DFT results

tetragonal Ca<sub>2</sub>Ag<sub>4</sub>Zn<sub>3</sub>Al (space group P-4m2), neutral vacancy on the Zn sublattice (VZn) (5-fold site), 30-atom simulation cell, with respect to the elemental phases | r²SCAN (remark: doubtful) | formation energy 0.81 eV
tetragonal ordered Cs<sub>0.5</sub>Rb<sub>0.5</sub>HCl<sub>2</sub> (space group I422), (100) surface, 7.2 Å slab | HSE | electron affinity 1.41 eV